[DFT-r2SCAN] copper diffusing along a symmetric Σ3 (111)[1-10] tilt boundary in FCC iridium (remark: this method missed its lab check): migration barrier of the Cu_Ir–V_Ir complex in the [1-10] direction = 2.05 eV, migration barrier of the Cu_Ir–V_Ir complex in the [11-2] direction = 2.05 eV